{"compound": "ordered Zr1.5Ti1.5Sn", "space_group": "Pm, monoclinic", "method": "vdW-DF-cx", "remark": "doubtful: it includes the strain energy of another functional's geometry", "formation energy referenced to the Pmmn phases of Ti3Sn and Zr3Sn [meV atom⁻¹]": 33.16}